{"formula": "cluster of 4 Nb atoms on the bare GaN(10-10) surface", "case": "unreacted adsorbed state", "xc": "rev-vdW-DF2", "remark": "the same calculation in r2SCAN+rVV10 missed its lab check; the flat form isn't level", "total energy difference, heaped or upright configuration minus flat-lying configuration [eV]": 1.46}
{"formula": "hexagonal La2O3", "sg": "P-3m1", "case": "Si on La's site next to a vacancy of O, charge +2, spin 1/2, on the O site with 6 La at a mean 2.73 Å, about Cs symmetry, nucleus: La with 6 O at 2.33 to 2.66 Å, 3.85 Å from the atom with the most spin, mean of 2 alike", "xc": "hybrid DFT (HSE06)", "spin density integrated over the atom's Voronoi cell [electrons]": 0.151, "N_s↑ − N_s↓ in the atom's PAW sphere [electrons]": 0.004, "local p-channel spin population (PAW-sphere projection) [electrons]": 0.011, "N_d↑ − N_d↓ in the atom's PAW sphere [electrons]": 0.024, "f-projected spin magnetization within the atom's PAW sphere [electrons]": 0.007}
{"formula": "cubic yttrium oxide", "sg": "Ia-3", "case": "silicon dopant on an yttrium site neighboring an oxygen-site vacancy, charge +2, spin 1/2, on the Y site with 6 O at a mean 2.28 Å, about C1 symmetry, nucleus: Si with 4 O at 1.68 to 1.69 Å, part of the defect, 3.74 Å from the atom with the most spin", "xc": "hybrid DFT (HSE06)", "spin density integrated over the atom's Voronoi cell [electrons]": 0.010, "local p-channel spin population (PAW-sphere projection) [electrons]": -0.001}
{"formula": "clean C54 TiSi2(001) surface", "case": "surface Ti atom (bonded to 8 Si, and to O of the adsorbate; 0.2 Å above the adsorbate-free surface's top heavy atom) beside intact adsorbed MoOCl4, surface concentration Γ = 0.64 nm⁻²", "xc": "PBEsol ΔSCF on r2SCAN+rVV10 geometries", "remark": "its lab check passed, but had no case like this; the thin slab distorts; the surface is metastable, as it has a lower form; partly dissociated, with a bond stretched by over 18%; its calibration, in a metal, may not carry over; at best metastable, as a reacted form is lower", "Ti 2p3/2 binding energy (referenced to the Fermi level, calibrated to one measured line) [eV]": 454.13}
{"formula": "polar orthorhombic (Pca21) ZrO2 with In on 6.25% of the cation sites and compensating vacancies on 1.56% of the O sites", "case": "clamped to the polar phase's (111) plane at +2% biaxial strain, in its own lowest orientation, one quasi-random Zr30In2O63 cell", "xc": "r2SCAN+rVV10", "mean atomic charge of In from Bader analysis [e]": 1.99, "mean atomic charge of Zr from Bader analysis [e]": 2.69, "mean atomic charge of O from Bader analysis [e]": -1.34}
{"formula": "β-Si3N4(0001) surface terminated with 6.0 NH2 and 6.0 NH per nm²", "case": "band of the symmetric N-H stretch of weakly hydrogen-bonded NH2 bonded to Si (4 modes per cell) at the reacting site before the step Ru(chd)(CO)3 → Ru(chd)(CO)2* + CO (chd = 1,3-cyclohexadiene), cell covering 1.5 square nanometres", "xc": "r2SCAN+rVV10", "remark": "such values missed their lab check in r2SCAN+rVV10; rough for a hydrogen-bonded group", "band position with Morse anharmonic correction [cm-1]": 3339}
{"formula": "near-interface In_Hf in an a-HfO2/a-InGaZnO4 stack", "case": "site in the amorphous HfO2 film, 1.5 Å off interface 1, CN = 6 (O)", "xc": "hybrid DFT (HSE06)", "remark": "one site in one model", "spin-only total magnetic moment of the supercell, charge state +1 [μ_B]": 0.00, "nearest-neighbor distance of the In atom, to O, charge state +1 [angstrom]": 2.077, "intrinsic atomic orbital charge, In atom, q = +1 [e]": 1.16}
{"formula": "Al3Ir", "sg": "P63/mmc", "case": "isolated [2-1-10] wire in vacuum, 1.35 nm in diameter,, 40-atom Al30Ir10 repeat unit", "xc": "PBEsol on rescaled r2SCAN geometries", "density of states at the Fermi level [states/(eV atom)]": 0.348}
{"formula": "amorphous InGaO_x (In/Ga = 1/2)", "case": "In atom (bonded to 5 O at 2.07 to 2.23 Å), pristine, quenched model 4", "xc": "DFT (r2SCAN)", "remark": "such values missed their lab check, which had only other elements; a learned potential made the glass", "C_Q (e²qQ/h) of ¹¹⁵In [MHz]": -206, "EFG tensor asymmetry": 0.79}
{"formula": "N-decorated O vacancy near the interface of amorphous La2O3 on amorphous SiO2", "case": "0.5 Å into the a-La2O3 from interface 1", "xc": "hybrid DFT (HSE06)", "remark": "one site in one model; a nearby site is lower; a lower state of another sort isn't counted; a lower structure may be missing; a lower electronic state wasn't relaxed; includes a wider rearrangement of the stack; not checked against measurements", "energy gain on capture of a free N atom (positive if bound), Fermi level at the a-La2O3 valence band maximum [eV]": 5.88}
{"formula": "low quartz (silica)", "case": "zirconium dopant on a silicon site neighboring a native oxygen interstitial, charge -1, spin 1/2, about C1 symmetry, nucleus: Si with 4 O at 1.59 to 1.63 Å, 2.92 Å from the atom with the most spin", "xc": "hybrid DFT (HSE06)", "remark": "the isotropic part lacks core polarization", "²⁹Si isotropic hyperfine coupling constant [MHz]": 1.25, "anisotropic ²⁹Si hyperfine constant b (A∥ = a + 2b) [MHz]": -0.44}
{"formula": "rutile (titanium dioxide)", "case": "nickel dopant on a titanium site, charge -2, spin 1, about D2h symmetry, nucleus: O with 3 Ti at 1.94 to 1.97 Å, 4.53 Å from the atom with the most spin, mean of 2 alike", "xc": "hybrid DFT (HSE06)", "¹⁷O A-tensor eigenvalue of smallest magnitude [MHz]": -0.04, "¹⁷O HFC principal value A_ii (second largest in magnitude) [MHz]": -0.12, "largest-magnitude principal value of the ¹⁷O hyperfine tensor [MHz]": -0.82, "core-polarisation term of the isotropic ¹⁷O HFCC [MHz]": -0.01}